Computed values

r²SCAN+rVV10 predicts that the 8-formula-unit CaTiO3 perovskite supercell with 2 La substituted for Ca and 2 Ga for Ti (quasi-random site occupation (one cell), zero-stress geometry) (remark: not checked against measurements; the perovskite cell's tilts and polarity may come from its cation order) has an E − 0.75 E(perovskite CaTiO3) − 0.25 E(perovskite LaGaO3) of 31.9 meV per formula unit.